[r2SCAN] ScZr3Sn2C2 (space group P3m1): electron phonon coupling lambda = 0.35, three lowest branches share of lambda = 28 %, superconducting temperature = 0.00 K, superconducting temperature anisotropic = 0.22 K, Sommerfeld coefficient with phonon enhancement = 9.1 mJ/(K² mol of formula units), states of both spins at Fermi level = 0.36 per eV per atom